{"formula": "2H-SiC", "sg": "P63mc", "xc": "diffusion Monte Carlo on cohesion (with LDA's fixed nodes)", "cohesive energy by diffusion Monte Carlo [eV per atom]": 6.48, "lab value": "SiC (phase not stated): cohesive energy 6.167 eV per atom"}
{"formula": "SrICl", "sg": "Pnma", "xc": "r2SCAN+rVV10", "volume [Å³/atom]": 35.4}
{"formula": "BaMn2O4", "sg": "P21/m", "xc": "spin-polarised G0W0 from HSE06 (with PBEsol+U's spin-orbit coupling added)", "splitting of the conduction edge between the spins by G0W0 from HSE06 with spin-orbit coupling [eV]": 0.00, "band gap by G0W0 from HSE06 with spin-orbit coupling [eV]": 3.73, "margin from the conduction edge up to the lowest empty d level by G0W0 from HSE06 with spin-orbit coupling [eV]": 0.00}
{"formula": "LiTl2InF6", "sg": "Fm-3m", "case": "(1 0 0) slab", "xc": "DFT-r2SCAN", "surface energy [J/m2]": 0.33}
{"formula": "Ba2Bi2O5", "sg": "P21/c", "xc": "DFT-r2SCAN", "mean voltage with Li down to 1.5 V [V]": 1.68, "capacity for Li down to 1.5 V [mAh/g]": 208, "change of volume with Li down to 1.5 V [%]": 35, "share of the capacity that fully reducing Bi could supply [%]": 100}
{"formula": "YReFe11", "sg": "Imm2", "xc": "DFT-r2SCAN", "energy of formation [eV/atom]": 0.04}
{"formula": "SmPt2Si2", "sg": "P4/nmm", "case": "(2 0 1) slab", "xc": "DFT-r2SCAN", "surface energy [J/m2]": 1.45}
{"formula": "MnNi4Al3", "sg": "Im-3m", "xc": "DFT-r2SCAN", "energy of formation [eV/atom]": -0.57}